First-principles data

crystal  symmetry  method  enthalpy of formation [eV per atom]
ordered TaSe$_{0.75}$S$_{1.25}$  P3m1  optB88-vdW  -1.12